Computed values

[HSE06 on r²SCAN geometries] amorphous InGaZnO4 of low density (4.75 g/cm³), O atom (bonded to 1 In, 1 Ga and 1 Zn at 1.83 to 2.14 Å), defect-free, quenched sample 4 (remark: such values missed their lab check; a learned potential made the glass): electric quadrupole coupling constant C_Q of the O-17 nucleus = 5.24 MHz